First-principles data

an O vacancy with added 2 H near the interface of amorphous HfO2 on amorphous InGa3Zn2O8, 0.2 Å into the amorphous HfO2 from interface 1 | TASK (remark: one site in one model; one charge is only metastable; the same calculation in HSE06 missed its lab check) | (+2/0) charge transition level above the VBM of amorphous InGa3Zn2O8: 3.01 eV
interstitial O near the interface of amorphous Al2O3 on amorphous InGa3Zn2O8, 0.9 Å into the amorphous InGa3Zn2O8 from interface 2, bonded to 1 Al + 1 Ga + 1 O at charge +2, bonded to 1 Ga + 1 In + 1 Zn at charge -2 | r2SCAN (remark: one site in one model; one charge is only metastable; the glass itself may hold the carrier; the same calculation in HSE06 missed its lab check) | (+1/0) charge transition level above the VBM of amorphous InGa3Zn2O8: -0.06 eV